DFT results

LiRuO3 (space group R-3c), (11-20) surface, 5.1 Å film / r2SCAN / D(E) averaged from about 0.2 eV below to about 0.2 eV above EF 0.582 states/eV per atom
GaAlBAs3 (space group Pm) / TM / me* 0.31 mₑ
GeSiC3 (space group Cm), neutral germanium monovacancy (site 2 of 2), 50-atom cell, from the pure elements / PBEsol / formation enthalpy 0.69 eV
Bi3SeS3 (space group P21/m) / r2SCAN / formation energy from the elements -0.31 eV/atom
Cs2AuMnBr6 (space group I4/mmm), (100) surface, 15.4 Å film / HISS / net magnetization 0.40 μB per atom
InNiGe (space group F-43m) / PBEsol (remark: without LO-TO splitting) / ω_max(Γ) 197 cm^-1
Ba2Au (space group I4/mmm), lanthanum substituting for barium, 1 in 18 / HSE06 / substitutional energy 0.17 eV
ordered AgBr0.5Cl1.5 (space group Pm), 2D form, 3 layers / r2SCAN+D4 / D(E) averaged from about 0.2 eV below to about 0.2 eV above EF 0.838 states/eV per atom
MgHgSn2P4 (space group I-4), Ge substituting for P, 1 in 16 / PET-MAD-S 1.6 (machine-learned potential) / substitutional energy 1.22 eV
Ta2VO6 (space group P42/mnm), F substituting for O (site 2 of 2), 1 in 24 / HSE06 (remark: not the ground state) / substitutional energy 0.77 eV
Y3In3SeS5 (space group Cm) / PET-OMat-S (machine-learned potential) / highest Γ-point phonon frequency of the simulation cell 254.2 cm^-1 / VRH Poisson's ratio 0.212 / longitudinal wave velocity of the polycrystalline aggregate 2.902 km s⁻¹ / polycrystalline shear wave velocity 1.754 km s⁻¹ / elastic Debye temperature θD 192.0 K
Fe7Co (space group I4/mmm), (100) surface, 5.9 Å film / r2SCAN / D(E) averaged from about 0.2 eV below to about 0.2 eV above EF 0.807 states/eV per atom / spin polarization ratio near the Fermi energy -67.00 % / highest spin moment of any atom 3.059 μ_B
Mg2HfGa5 (space group I4/mmm), (100) surface, 4.0 Å film / PBEsol / E_surf 1.09 J/m^2
Ir3Ni5Si8 (space group Cm), neutral Si vacancy (site 5 of 6), 32-atom cell, from the pure elements / r2SCAN+rVV10 / formation enthalpy 2.78 eV
CoPd2Ni5 (space group Immm) / r2SCAN+rVV10 / D(E) averaged from about 0.2 eV below to about 0.2 eV above EF 0.955 states/eV per atom / spin polarization ratio near the Fermi energy -68.87 % / highest spin moment of any atom 2.055 μ_B
LiCrSe2, (11-20) film, about 7 Å thick ({110} on the underlying cubic axes), with K for the outermost Li / WC / work function 3.08 eV
In2MnNiO6 (space group P21/c), (010) surface, 5.3 Å film / PBEsol (remark: doubtful: the result may have an error that comes from the set-up or the analysis) / highest spin moment of any atom 2.518 μ_B
Ca2AlGeAs (space group P21/m) / HSE06 / formation energy from the elements -0.83 eV/atom
MgSc2MoO6 (space group R3), neutral molybdenum monovacancy, 40-atom cell / r2SCAN / net spin magnetization integrated over the cell 2 μ_B / highest spin moment of any atom 0.372 μ_B
ordered Sn0.5Ge0.25Si0.25O2 (space group C2), antimony substituting for tin, 1 in 4 / r2SCAN (remark: doubtful: it includes the strain energy of another functional's geometry) / substitutional energy 1.51 eV
VSn2S5Se (space group Cm), 2D form, 1 layer / vdW-DF / D(E) averaged from about 0.2 eV below to about 0.2 eV above EF 0.288 states/eV per atom / spin polarization ratio near the Fermi energy 84.65 % / highest spin moment of any atom 1.082 μ_B
Y2Rh3Si (space group P63/mmc), neutral rhodium antisite on the yttrium site, 36-atom cell / r2SCAN / mean outward displacement of first-shell atoms from the defect site -0.053 Å / largest atomic shift in the host crystal 0.371 Å
BaLaRu2Ge2 (space group P4mm), neutral ruthenium antisite on the germanium site (site 1 of 2), 24-atom cell, from the pure elements / PET-OMAD-S (machine-learned potential) / formation enthalpy 2.96 eV
Nb4WMo (space group P2/m) / v2-sregTM / D(E) averaged from about 0.4 eV below to about 0.4 eV above EF 0.935 states/eV per atom